Formula & Symmetry & Case & Theory & Remark & Formation energy [eV per atom] & measured \\
\hline
ordered FeSn$_{0.25}$Ge$_{1.75}$ & Amm2 & - & LDA & doubtful: it includes the strain energy of another functional's geometry & 0.0 & - \\
BaCaZr2O6 & P4/mmm & - & r2SCAN & doubtful: it includes the strain energy of another functional's geometry & -3.5 & - \\
NbSbCl & P3m1 & - & vdW-DF2 & - & -0.5 & - \\
NaCoF3 & Cmcm & - & PBE & - & -2.1 & - \\
cubic SrCl$_2$ & - & - & PBE & - & -2.5 & formation enthalpy = -828.9 kJ/mol, or -2.864 eV/atom (cubic, 298 K) \\
Pd2BiSn & P-6m2 & - & PBE & - & -0.4 & - \\
AuAlSSe & Pmm2 & - & PBE+D3(BJ) & - & -0.3 & - \\
RuPd$_2$NiGe$_4$ & Pm & - & MACE-MPA-0 (machine-learned potential) & - & -0.3 & - \\
La$_2$Ag$_4$TlCd & P4/mmm & - & PBE & - & -0.3 & - \\
InB$_3$N$_4$ & Imm2 & - & LDA & doubtful: it includes the strain energy of another functional's geometry & -0.5 & - \\
Cr$_2$CN & R-3m & moments aligned ferromagnetically & PBEsol & doubtful: it includes the strain energy of another functional's geometry & -0.2 & - \\
Cu$_3$Mn$_3$BiSb$_2$ & P3m1 & - & PBEsol & - & 0.2 & - \\
TaNb$_5$C$_6$ & Pmm2 & - & PBEsol & - & -0.2 & - \\
HgGeI$_4$ & - & freestanding sheet & PBE & - & -0.5 & - \\
Ba$_2$SrTi$_3$O$_9$ & P4mm & - & MACE-MPA-0 (machine-learned potential) & - & -3.2 & - \\
Fe$_3$CoB$_4$ & C222$_1$ & - & PBE & doubtful: it includes the strain energy of another functional's geometry & -0.3 & - \\